First-principles data

[r2SCAN meta-GGA] RhPb on GaSb(110): specific interface energy γ_i = 0.37 J m⁻²
[r2SCAN meta-GGA] Ta2AlC on InGaP2(110): specific interface energy γ_i = 0.53 J m⁻²
[r2SCAN meta-GGA] CuGa2–SiGe (100) interface: specific interface energy γ_i = 0.77 J m⁻²
[r2SCAN meta-GGA] Gd–CdTe (110) interface: specific interface energy γ_i = -1.98 J m⁻²
[r2SCAN meta-GGA] LaS–6H-SiC (000-1) interface: specific interface energy γ_i = 1.99 J m⁻²
[r2SCAN meta-GGA] GdSi on Si(001), with segregated Ti: specific interface energy γ_i = 0.61 J m⁻²
[r2SCAN meta-GGA] Ba–GaN (0001) interface: specific interface energy γ_i = 1.23 J m⁻²
[r2SCAN meta-GGA] NiSb2–AlN (10-10) interface: specific interface energy γ_i = 2.20 J m⁻²
[r2SCAN meta-GGA] LaSi–Si (100) interface, with Sr segregated at the interface: specific interface energy γ_i = 0.43 J m⁻²
[r2SCAN meta-GGA] LaC2–AlGaAs2 (110) interface: specific interface energy γ_i = -0.83 J m⁻²
[r2SCAN meta-GGA] Mg2Y–AlN (0001) interface: specific interface energy γ_i = 0.77 J m⁻²
[r2SCAN meta-GGA] TaV2–ZnO (0001) interface: specific interface energy γ_i = -1.45 J m⁻²
[r2SCAN meta-GGA] YH2–3C-SiC (110) interface: specific interface energy γ_i = 1.91 J m⁻²
[r2SCAN meta-GGA] Ca2N–Ge (100) interface: specific interface energy γ_i = -0.01 J m⁻²
[r2SCAN meta-GGA] Na on AlAs(001): specific interface energy γ_i = -0.24 J m⁻²
[r2SCAN meta-GGA] Ti4P3–AlGaN2 (0001) interface: specific interface energy γ_i = 0.29 J m⁻²
[r2SCAN meta-GGA] Os–InGaP2 (110) interface: specific interface energy γ_i = 1.69 J m⁻²
[r2SCAN meta-GGA] LaB6 on Si(001): specific interface energy γ_i = 1.55 J m⁻²
[r2SCAN meta-GGA] IrSi–Si (100) interface, with Te segregated at the interface: specific interface energy γ_i = 1.28 J m⁻²
[r2SCAN meta-GGA] HfNi2Ga–O-terminated diamond (110) interface: specific interface energy γ_i = -2.11 J m⁻²
[r2SCAN meta-GGA] ZrH–Si (100) interface: specific interface energy γ_i = -0.29 J m⁻²
[r2SCAN meta-GGA] TiAl on ZnSe(001): specific interface energy γ_i = 0.31 J m⁻²
[r2SCAN meta-GGA] PdBi2–InGaAs2 (001) interface: specific interface energy γ_i = 0.65 J m⁻²
[r2SCAN meta-GGA] TiSi2–CdS (10-10) interface: specific interface energy γ_i = 0.58 J m⁻²
[r2SCAN meta-GGA] TaSi2–Si (100) interface, with Ba segregated at the interface: specific interface energy γ_i = 1.44 J m⁻²
[r2SCAN meta-GGA] OsB2–ZnO (10-10) interface: specific interface energy γ_i = 1.68 J m⁻²
[r2SCAN meta-GGA] Nb–AlP (110) interface: specific interface energy γ_i = 0.47 J m⁻²
[r2SCAN meta-GGA] Cu–InGaAs2 (001) interface: specific interface energy γ_i = 1.02 J m⁻²
[r2SCAN meta-GGA] Hf–CdZnTe2 (001) interface: specific interface energy γ_i = 0.21 J m⁻²
[r2SCAN meta-GGA] ZrCu5–Ge (100) interface: specific interface energy γ_i = 0.41 J m⁻²
[r2SCAN meta-GGA] WGe2–3C-SiC (100) interface: specific interface energy γ_i = 2.12 J m⁻²
[r2SCAN meta-GGA] Ag–AlGaN2 (0001) interface: specific interface energy γ_i = 1.69 J m⁻²